BaTa2Se3S3 (Cm, #8) was studied in r2SCAN (remark: doubtful: the cell and its end members may not have kept one structure), where its energy of mixing from BaTa2S6 and BaTa2Se6 in the C2/m structure equals -11.20 meV/atom.